Calculated properties

Formula & Case & Theory & Remark & ¹⁷O quadrupolar coupling constant C_Q [MHz] \\
\hline
InGaZnO$_4$ in a low-density amorphous state at 5.53 g/cm³ & O atom (bonded to 2 Ga and 1 Zn at 1.86 to 1.90 Å), defect-free, quenched sample 6 & HSE06 on r2SCAN geometries & such values missed their lab check; a learned potential made the glass & 4.94 \\